First-principles data

crystal  symmetry  system  method  remark  result  expt.
Ga<sub>3</sub>P<sub>2</sub>Sb  P3m1, #156  -  PBE  -  cell volume per atom 23.7 A^3/atom  -
PdAl2  Fm-3m  -  PBE  -  calculated density 5.062 g/cc; average nearest-neighbor distance 2.576 angstrom; a-axis lattice constant 5.948 angstrom; average distance from the Pd site to its 8 nearest neighbors 2.576 angstrom  -
cubic perovskite SrNbO<sub>3</sub>  Pm-3m, #221  -1% strain applied along the [110] axis  PBE  without LO-TO splitting  top zone-centre optical mode 591 cm^-1  -
orthorhombic Sb2Se3  Pnma  +2% biaxial strain in the (100) plane  r2SCAN+D3(BJ)  -  m<sub>e</sub>* 0.34 m_0  unstrained Sb2Se3 (Pnma): electron mass = 2.2 m_e
TiNi  P4/nmm, #129  (001) in-plane biaxial strain of +2%  r2SCAN  -  electronic density of states at the Fermi level N(E<sub>F</sub>) 1.293 states/eV per atom; mean magnitude of the group velocity on the Fermi surface 2.052 10⁵ m/s  -
SnGe2SiO8  Pm  -1.5% uniaxial strain along [010]  PBEsol  -  cell volume per atom 9.6 A^3/atom  -
BiSb3SeTe5  R3m  -  PBE+D3(BJ)  -  cell volume per atom 31.0 A^3/atom  -
ordered Cd<sub>0.8</sub>Hg<sub>0.2</sub>S  P3m1, #156  -  PET-OMAD-S (machine-learned potential)  -  bulk modulus K 60 GPa  -
ordered Ca<sub>0.5</sub>Sr<sub>0.5</sub>HfO<sub>3</sub>  Pmm2, #25  -  MACE-MPA-0 (machine-learned potential)  -  E<sub>form</sub> -3.49 eV per atom  -
AuCuV<sub>2</sub>Se<sub>4</sub>  P-6m2, #187  under 15 GPa pressure  PBEsol  -  electronic density of states near the Fermi level (within about 0.2 eV) 0.401 states/eV per atom  -
BaPbTi<sub>2</sub>O<sub>6</sub>  Amm2, #38  (001) in-plane biaxial strain of -0.75%  HSE03  -  computed E<sub>g</sub> (direct) 3.470 eV  -
Eu3Fe2Sn3  Cmcm  -  PBE+U  -  a-axis lattice constant 4.709 angstrom; lattice parameter b 11.63 angstrom; cell length c 15.67 angstrom  -
ordered Hf<sub>0.5</sub>Zr<sub>0.5</sub>Se<sub>2</sub>  -  sheet, biaxial strain ε<sub>∥</sub> = +0.8%  PBEsol  -  average nearest-neighbor distance 2.670 angstrom; thickness d from the bottommost to the topmost atom 3.134 angstrom; shortest center-to-vertex distance in the Se coordination polyhedron 2.664 angstrom; longest Se–neighbour distance in the first coordination sphere 2.684 angstrom  -
Bi<sub>2</sub>Te<sub>3</sub>  -  sheet, biaxial strain ε<sub>∥</sub> = +0.5%  PBEsol  -  ionization potential (IP) 5.43 eV  -
Y<sub>3</sub>Sc<sub>4</sub>N<sub>7</sub>  C2/m, #12  52% unlike-species pairs, C2/m ordering  r2SCAN  -  energy difference ΔE with respect to the C2/m arrangement having 48% dissimilar-atom pairs 9.010 meV atom⁻¹  -
AgInSn  Cm, #8  +2% biaxial strain parallel to (010), zero out-of-plane strain  RPBE  -  electronic density of states near the Fermi level (within about 0.2 eV) 0.461 states/eV per atom  -